DFT results

* α-cristobalite SiO2(101) slab bearing 4.9 single silanols (≡Si-OH) per square nanometer of surface, loss peak (mostly the antisymmetric Si-O stretch of O bonded to two Si) in the infrared difference spectrum (after less before, reacting groups only, field normal to the surface, 20 cm-1 line width) of the step O-SiH3* + H2O → O-SiH2(OH)* + H2 (earlier: SiH3(NiPr2) binds at O-H and loses NiPr2 as HNiPr2), 1.6 nm² supercell: r2SCAN+rVV10 (remark: not checked against measurements; the product may have lower forms) decrease in IR intensity per cell (single-line equivalent, matched by peak height) 180 km/mol
* amorphous HfO2 surface carrying 6.7 × 10¹⁴ OH/cm², loss peak (mostly the O-H stretch of hydrogen-bonded OH bonded to two Hf) in the infrared difference spectrum (after less before, reacting groups only, field normal to the surface, 20 cm-1 line width) of the step O-HfCl3* + H2O → O-HfCl2(OH)* + HCl (earlier: HfCl4 binds at O-H and loses Cl as HCl), 1.2 nm² supercell: r2SCAN+rVV10 (remark: not checked against measurements; one small patch, and a learned potential made the glass; the product may have lower forms) decrease in IR intensity per cell (single-line equivalent, matched by peak height) 290 km/mol